DFT results

Task: estimate the RPBE ΔSCF on r²SCAN+rVV10 geometries result for a C atom (in C2H5; bonded to 3 H and C) of reacted ZnEt2 (split into C2H5Zn (on Al) and C2H5 (on Al)) on clean Al(111) surface (adsorption density 0.91 nm⁻²) (remark: its lab check passed, but had no case like this; other products may be lower).
Answer: carbon 1s electron binding energy below the Fermi level after calibration against a single experimental peak 284.41 eV

Q: What does HSE06 ΔSCF on r²SCAN+rVV10 geometries give for a C atom (in C5H7O2; bonded to 3 H and C; one of 2 alike) of reacted acetylacetone (enol) (split into C5H7O2 (on N and Si) and H (on N)) on bare β-Si3N4 (0001) surface (adsorption density 0.67 nm⁻²) (remark: its lab check passed, but had no case like this; the surface is metastable, as it has a lower form; other products may be lower)?
A: The C 1s BE (vs. E_vac of the adsorbate-free surface, one-point calibration to experiment) is 290.08 eV.